Formula & Space group & System & Method & Remark & Result \\
\hline
Si3Ge in the P-4m2 structure with 4.17% In occupancy of the Si sublattice (1.5×10²¹ cm⁻³) & - & ordered alloy, periodic array of neutral dopants, site beside 2 Si and 2 Ge, at the undoped r2SCAN lattice, site symmetry mm2, no spin-orbit coupling & LAK on r²SCAN geometries & not checked against measurements; another form is close in energy, and other methods may prefer it; the band is ill-defined at some k-points & spectral weight kept by the unfolded band (at the Fermi surface) 65 %; share of the band on In (at the Fermi surface) 12 %; share of the band on the replaced atom before doping (at the Fermi surface) 2.8 % \\
hydroxyl-covered anatase TiO2(001) with a terminal OH density of 4.7 × 10¹⁴ cm⁻² & - & C atom (in C6H6N; bonded to N and 2 C) of the adsorbed product of the step OH* + aniline → NHPh* + H2O, adsorbed at a surface density of 0.78 × 10¹⁴ per cm² & HSE06 ΔSCF on r²SCAN+rVV10 geometries & not checked against measurements; the real surface's full reconstruction is left out; the product may have lower forms & core-level C 1s binding-energy shift (relative to C bonded to N and 2 C in gaseous aniline) -0.59 eV \\
hexagonal Hf5Si3 (hafnium silicide) & P6_3/mcm & after r2SCAN structural relaxation & HSE06 + Boltzmann transport with a constant relaxation time & the same calculation in r2SCAN missed its lab check on Hall coefficients for a constant mean free path; the mean Hall coefficient's sign depends on the scattering that is assumed & ordinary weak-field Hall coefficient at 295 K (negative if electron-like) (field along a) -0.184 ×10⁻¹⁰ m³/C; ordinary weak-field Hall coefficient at 295 K (negative if electron-like) (field along c) 9.05 ×10⁻¹⁰ m³/C; ordinary weak-field Hall coefficient at 295 K (negative if electron-like) (averaged over directions) 2.90 ×10⁻¹⁰ m³/C \\
gas-phase dissociative electron attachment e⁻ + BMeI → BMe + I⁻ & - & - & PBE0-D3(BJ)//ωB97X-D3(BJ) & not checked against measurements & thermochemical threshold energy at 0 K -0.16 eV \\
beta-SiC & - & Si-site B complexed with C-site B (B_Si–B_C), minimum-energy configuration at every charge state & HSE06 hybrid DFT & not checked against measurements & transition level above the valence band top at a hydrostatic volume change of -1.5% (+1/0) 0.058 eV; transition level above the valence band top at a hydrostatic volume change of +1.5% (+1/0) 0.032 eV; transition level above the valence band top at -2% biaxial strain in the (001) plane in the most favourable orientation (+1/0) 0.085 eV; transition level above the valence band top at +1% strain under uniaxial stress along [110] in the most favourable orientation (+1/0) 0.033 eV \\
cubic Nb & Im-3m & isolated 1.15 nm thick (111) slab, number of atomic layers: 12, T: 300 K, transport axis: [10-1] & r2SCAN meta-GGA & not checked against measurements; magnetic here, unlike the bulk, perhaps spuriously; functionals differ widely on its moments & ballistic conductance per width 5.12 G₀/nm; ballistic conductance per cross-sectional area 0.345 ×10¹⁵ S/m²; ratio to the bulk's ballistic conductance per area 0.187; ratio to the bulk's conductivity (at the same constant relaxation time) 0.0592; share of the ballistic conductance in the better-conducting spin channel 50 % \\
borosilicate glass (Si30B8O72 model, Si:B = 15:4) & - & reaction B-O + NH3 → B-NH2 + H-O of one molecule with one B-O bond, one bond selected for low E_product, r = 1.37 Å, θ(B–O–B) = 130°, nearest neighbors of attacked B: 3 O, of leaving O: 2 B & r²SCAN on r²SCAN+rVV10 geometries & the same calculation in r2SCAN+rVV10 missed its lab check on reaction energies; the glass is a bond-switching model & reaction energy (from the free gas and the empty glass, negative if favourable) -0.47 eV \\
non-crystalline Si3N4 with 4.3 surface NH2 and 4.3 surface NH per square nanometer & - & reaction N-H* + Ru(EtCp)2 → N-Ru(EtCp)* + EtCpH (Ru(EtCp)2 = bis(ethylcyclopentadienyl)ruthenium) at a full inhibitor layer of 1,2,4-triazole (bound by triazole + NH2* → C2H2N3* + NH3; 3.4 per nm²), 10 Pa gas pressure, 1.16 nm² cell & transition-state theory on rev-vdW-DF2//r²SCAN+rVV10 & not checked against measurements; its edge-sharing tetrahedra may be unusually reactive; one patch of a glass that a learned potential made; the slab has a lower form; with estimated vibrations & log10 of the net rate per site in s⁻¹, ignoring competing reactions (150 °C) -29.5; log10 of the net rate per site in s⁻¹, ignoring competing reactions (250 °C) -24.2; log10 of the net rate per site in s⁻¹, ignoring competing reactions (350 °C) -20.5 \\
the gas-phase reaction ZnI2 → ZnI + I & - & - & RPBE//PBE0-D3(BJ) & - & reaction enthalpy at 298 K 270.3 kJ/mol \\
SiO2/Si(001) (model 3) & - & added P atom (bonded to 3 Si at 2.24 to 2.30 Å; 0.8 Å into the Si from the interface) at a Si dangling bond (backed by three Si, a centre of the Pb family) with P in place of the Si (charge 0; 0.8 Å into the Si from the interface) in a stack & HSE06 ΔSCF & atoms' shifts narrowly missed their lab check; one small model of the interface & core-level P 2p3/2 binding energy (from the valence band maximum of Si, calibrated to one measured line) 128.32 eV \\
electron-impact fragmentation of CHClBrI gas into the cation CHBrI⁺ and the atomic anion Cl⁻ & - & - & PBE0-D3(BJ)//ωB97X-D3(BJ) & not checked against measurements & thermochemical threshold energy at 0 K 7.53 eV \\
asymmetric 43.1° grain boundary (3 -15 5)/(13 -9 3) (Σ37) in fcc Rh & - & - & DFT (PBEsol) & not checked against measurements & grain boundary energy 1.79 J/m² \\